[GGA-PBEsol] Pd8Ag (I4/mmm): volume = 14.8 Å³ per atom
[HISS] ordered Al0.5In0.5Pt (#25): volume = 18.1 Å³ per atom